Calculated properties

Compound	Space group	Theory	Remark	Bulk over shear modulus	Longitudinal sound speed [km/s]	Transverse sound speed [km/s]	Mean sound speed [km/s]	Debye temperature [K]	Minimum lattice thermal conductivity [W/(m K)]
FeRh5In4	P4/mmm, No. 123	r2SCAN meta-GGA	metallic, and in good metals electrons carry most of the heat	2.62	5.00	2.52	2.82	334	0.88